First-principles data

Compound & System & Method & Remark & ¹⁷O quadrupolar coupling constant C_Q [MHz] \\
\hline
am-InGaZnO4 & O atom (bonded to 1 In, 1 Ga and 1 Zn; 3.93 Å from the defect) at an O vacancy holding one H (charge +1; as H on metal; the missing O was bonded to 3 In and 1 Zn; nearest metals Zn at 1.8 Å, In at 2.1 Å, In at 2.4 Å, In at 2.5 Å and Ga at 3.6 Å) & LAK on r2SCAN geometries & such values missed their lab check; a learned potential made the glass & 3.99 \\